First-principles data

[r²SCAN with HSE06 band edges] ScP on ZnO(0001) (remark: this method failed its lab check): electron barrier = -0.61 eV, hole barrier = 3.11 eV
[r2SCAN] TiN(001)/In₀.₅Ga₀.₅As(001) interface with Te substituted for As, 1.44×10¹⁴/cm² (remark: the Fermi level reaches a band edge; an idealized interface; this method failed its lab check on Si and Ge): electron barrier = -0.08 eV, hole barrier = 0.37 eV
[r2SCAN] ScSi(010)/Si(001) interface with interstitial Cl, 1.69×10¹⁴/cm² (remark: another sort of site lies lower; the Fermi level reaches a band edge; a lone dopant may differ; an idealized interface; this method failed its lab check): electron barrier = -0.02 eV, hole barrier = 0.80 eV
[r²SCAN+rVV10 with HSE06 band edges] F4̄3m TbNiSb (110) with a P6₃/mmc Ta₂AlC (0001) overlayer (remark: this method failed a lab check: a barrier's change between two metals on one substrate; 4f levels left out): electron barrier = 0.10 eV, hole barrier = 0.34 eV